{"formula": "InNHF", "sg": "P21", "xc": "HSE06+D3", "calculated energy gap [eV]": 2.48}
{"formula": "Na2PdSnSe4", "sg": "I4/mcm", "xc": "HSE06", "calculated minimum direct band gap [eV]": 2.08, "calculated band gap with SOC [eV]": 1.79}